Calculated properties

## La5Pt2Sn [Fmmm, no. 69], neutral antisite Sn on the Pt sublattice (site 2 of 2), 32 atoms/cell
GGA-PBEsol results
density of states N(E) averaged over approximately E_F ± 0.4 eV: 1.137 states/eV per atom

## Si6GeSn5 [Cm, no. 8], neutral antisite Si on the Sn sublattice (site 4 of 5), 36 atoms/cell
rev-vdW-DF2 results
density of states N(E) averaged over approximately E_F ± 0.4 eV: 0.123 states/eV per atom

## ordered CaMg0.5Zn1.5 [P63/mmc, no. 194], neutral antisite Zn on the Ca sublattice, 36 atoms/cell
SOGGA11 results
density of states N(E) averaged over approximately E_F ± 0.4 eV: 0.523 states/eV per atom

## CrCu3Se4 [P-43m], Ga substituting for Cr, 1 in 4
LDA results
density of states N(E) averaged over approximately E_F ± 0.4 eV: 0.452 states/eV per atom
spin polarisation of the electronic states near the Fermi level: 34.60 %
net spin magnetic moment per cell: 1.11 Bohr magnetons
maximum local spin moment: 0.904 Bohr magnetons

## PtAu2 [P-3m1, no. 164]
GGA-PBEsol results
density of states N(E) averaged over approximately E_F ± 0.4 eV: 0.443 states/eV per atom

## Y4AuAsSe2 [P2/m, no. 10], neutral antisite As on the Se sublattice (site 1 of 2), 32 atoms/cell
r²SCAN results
density of states N(E) averaged over approximately E_F ± 0.4 eV: 0.538 states/eV per atom

## Ti6N5 [C2/m, no. 12], neutral missing N atom (site 1 of 3), 33 atoms/cell
HSE results
density of states N(E) averaged over approximately E_F ± 0.4 eV: 0.320 states/eV per atom

## La2Pd3AgP4 [C222], Cu substituting for Pd (4-fold site), 1 in 9
HSE results
density of states N(E) averaged over approximately E_F ± 0.4 eV: 0.251 states/eV per atom

## delta-Al3Ni2 [P-3m1, no. 164], Pb substituting for Al (11-fold site), site fraction 1/18
GGA-PBEsol results
density of states N(E) averaged over approximately E_F ± 0.4 eV: 0.277 states/eV per atom

## Ti2CSb [R-3m], neutral Ti vacancy, 28-atom cell
HLE17 results
density of states N(E) averaged over approximately E_F ± 0.4 eV: 0.757 states/eV per atom

## Hf2Zr2N3 [P-1], O substituting for N (next to 2 Hf and 4 Zr), 1 in 12
GGA-PBEsol results
density of states N(E) averaged over approximately E_F ± 0.4 eV: 0.375 states/eV per atom

## MgLa2Ni4Ge3 [P-4m2, no. 115], neutral antisite Ni on the La sublattice, 30 atoms/cell
r2SCAN+rVV10 results
density of states N(E) averaged over approximately E_F ± 0.4 eV: 0.659 states/eV per atom

## Nb2MoNi [P4/mmm, no. 123], Ta substituting for Nb, site fraction 1/16
r2SCAN+SOC results
density of states N(E) averaged over approximately E_F ± 0.4 eV: 0.820 states/eV per atom

## TiRu2Ni2Al3 [Cm, no. 8], Mo substituting for Ti, site fraction 1/4
HISS results
density of states N(E) averaged over approximately E_F ± 0.4 eV: 0.296 states/eV per atom

## Sr2AgZn [P4/mmm], neutral Zn vacancy, 32-atom cell
HSE results
density of states N(E) averaged over approximately E_F ± 0.4 eV: 0.672 states/eV per atom

## Ge7C [Pmm2, no. 25]
GFN1-xTB (tight binding) results
density of states N(E) averaged over approximately E_F ± 0.4 eV: 0.080 states/eV per atom

## La3SnO2 [I4/mmm, no. 139], H substituting for O, site fraction 1/10
HSE results
density of states N(E) averaged over approximately E_F ± 0.4 eV: 0.351 states/eV per atom

## Hf6PtAl2 [P-62m, no. 189]
GGA-PBEsol results
density of states N(E) averaged over approximately E_F ± 0.4 eV: 0.844 states/eV per atom

## InTe [Fm-3m], As substituting for In, 1 in 27
HSE results
density of states N(E) averaged over approximately E_F ± 0.4 eV: 0.393 states/eV per atom

## Sc2Co3Cu2Au2 [Fmm2, no. 42]
GGA-PBEsol results
density of states N(E) averaged over approximately E_F ± 0.4 eV: 0.731 states/eV per atom
spin polarisation of the electronic states near the Fermi level: -33.16 %
maximum local spin moment: 1.363 Bohr magnetons

## Ba5La3S8 [R-3m], Cs substituting for Ba (site 2 of 3), 1 in 10
SG4 results
density of states N(E) averaged over approximately E_F ± 0.4 eV: 0.320 states/eV per atom

## LaYRu2Si2 [P4mm, no. 99]
PBEsol+SOC results
density of states N(E) averaged over approximately E_F ± 0.4 eV: 0.671 states/eV per atom

## Ni5Cu3In4 [P3m1]
GAM results
density of states N(E) averaged over approximately E_F ± 0.4 eV: 0.560 states/eV per atom

## Fe6CoGe [P4/mmm, no. 123], neutral antisite Ge on the Co sublattice, 32 atoms/cell
r²SCAN results
density of states N(E) averaged over approximately E_F ± 0.4 eV: 0.600 states/eV per atom
spin polarisation of the electronic states near the Fermi level: -43.73 %
net spin magnetic moment per cell: 68.23 Bohr magnetons
maximum local spin moment: 2.816 Bohr magnetons